First-principles data

Q: What does r2SCAN+D3(BJ) give for Rb2UO4 (I4/mmm) (remark: without LO-TO splitting)?
A: The top zone-centre optical mode is 678 cm⁻¹.

Q: What does OFR2 give for AgCu7 (Fm-3m)?
A: The ΔEf is 0.1 eV atom⁻¹.

Task: estimate the LDA result for C30H20 (P-1) (at 1 GPa) (remark: doubtful: the cell isn't fully relaxed).
Answer: average volume per atom 9 Å3/atom

Q: What does r2SCAN+rVV10 give for Sr2NiO3F (P4/nmm)?
A: The magnetic moment per atom is 0.1 μB per atom.